Calculated properties

W3MoO12 in I4mm, at 3 GPa; DFT-PBEsol; volumetric strain: -1.712 %